| formula | system | functional | remark | lowest unoccupied level of the slab's upper half (relative to vacuum) [eV] |
|---|---|---|---|---|
| initially clean, siloxane-terminated α-quartz SiO2(0001) with 0.7 O/nm² replaced by Cl (2 Cl per O) | 1.44 nm² surface cell | r2SCAN+rVV10 | a rebuilt layer, which a real surface needn't reach | -2.32 |
| a rearranged form of amorphous Al2O3 with OH, after replacing 0.9 OH per nm² by Br | 1.11 nm² cell | HSE06//r2SCAN+rVV10 | a rebuilt layer, which a real surface needn't reach; one patch of a glass that a learned potential made | -2.04 |